{"compound": "NiSnSb2", "space_group": "P-1", "system": "temperature: 1200", "method": "PET-MAD, by classical dynamics", "average coefficient of linear thermal expansion between 300 K and 1200 K from MD simulations using a universal machine-learning potential [ppm/K]": 14.0}